{"formula": "monoclinic PtY6Te3S2", "sg": "C2/m, No. 12", "xc": "r²SCAN+rVV10", "C11 [GPa]": 123, "C12 [GPa]": 34.8, "C13 [GPa]": 44.9, "C22 [GPa]": 121, "C23 [GPa]": 44.5, "C33 [GPa]": 107}
{"formula": "tetragonal AgYbS2", "sg": "I41/amd, No. 141", "xc": "DFT-r2SCAN", "average Ag Bader charge [e]": 0.51, "average Yb Bader charge [e]": 1.81, "average S Bader charge [e]": -1.16}
{"formula": "NbIrSi", "sg": "Pnma", "xc": "DFT-r2SCAN", "interband imaginary permittivity ε″ at 0.5 eV": 34, "interband imaginary permittivity ε″ at 0.75 eV": 30, "interband imaginary permittivity ε″ at 1 eV": 29, "interband imaginary permittivity ε″ at 1.25 eV": 26, "interband imaginary permittivity ε″ at 1.5 eV": 30, "interband imaginary permittivity ε″ at 2 eV": 27}
{"formula": "cubic AlPtPdSc", "sg": "F-43m, No. 216", "xc": "DFT-r2SCAN", "real dielectric function ε1(633 nm)": -7.2, "imaginary relative permittivity (2nk) at 633 nm": 6.2}